AgCeFr<sub>2</sub>Cl<sub>6</sub> (Fm-3m, no. 225) by r2SCAN+U shifted to the HSE06 gap => direct absorption onset at α = 10 μm⁻¹ 6.13 eV, optical absorption coefficient for vertical transitions at a wavelength of 589 nm 0.00 per μm, theoretical maximum power conversion efficiency of a 0.5 μm thick solar cell from direct absorption 0.0 %
rhombohedral Cl₈KRb₄Tl₃ (No. 166) by r2SCAN+rVV10 => volume 33.4 Å^3/atom